Within HSE, an Al atom (bonded to 4 O at 1.73 to 1.80 Å; 3.3 Å from the defect's centre; 2.2 Å into the amorphous Al2O3 from the interface) at an O vacancy (charge 0; 1.2 Å into the amorphous Al2O3 from the interface) in a stack of bilayer of a-Al2O3 on top of a-InGa3Zn2O8 (remark: one small model of the interface; includes a wider rearrangement of the stack; atoms move off their sites) is found to have an intrinsic-atomic-orbital (IAO) charge of Al (ground state) of 1.32 e.